DFT results

crystal & space group & case & method & result \\
\hline
ordered SnS$_{1.25}$Se$_{0.75}$ & Cm & under 4 GPa & PBE+D3(BJ) & longest Se bond length in the first coordination shell 2.681 Å; relative change in volume ΔV/V$_{0}$ -9.027 % \\
In$_{2}$Ga$_{2}$Se$_{3}$Te & Cm & +3% biaxial strain parallel to (100) & PBE+D3(BJ) & longest Se bond length in the first coordination shell 2.719 Å; out-of-plane strain normal to (100) -2.298 % \\
SnSeS & P1 & +0.5% biaxial strain in the (001) plane & PBE+D3(BJ) & longest Se bond length in the first coordination shell 2.741 Å; out-of-plane strain normal to (001) -0.506 % \\
CdZnSeTe & Pm & +2% biaxial strain in the (001) plane & PBE & longest Se bond length in the first coordination shell 2.705 Å; out-of-plane strain normal to (001) -1.696 % \\
Li2H6SeSO10 & P1 & -0.8% biaxial strain in the (010) plane & PBEsol & longest Se bond length in the first coordination shell 1.730 Å; out-of-plane strain normal to (010) 0.320 % \\
W$_{2}$Re$_{2}$Se$_{7}$Te & Pm & -1.5% uniaxial deformation along [100] & PBE+D3(BJ) & longest Se bond length in the first coordination shell 2.574 Å; average transverse strain 0.374 % \\
cadmium manganese zinc selenide CdMn$_{2}$ZnSe$_{4}$ & Pm & +1.5% biaxial strain parallel to (100) & PBE & longest Se bond length in the first coordination shell 2.670 Å; out-of-plane strain normal to (100) -1.244 % \\
SnGeSeTe & Pmc2$_{1}$ & +2% biaxial strain parallel to (100) & r²SCAN+rVV10 & longest Se bond length in the first coordination shell 2.774 Å; out-of-plane strain normal to (100) -0.958 % \\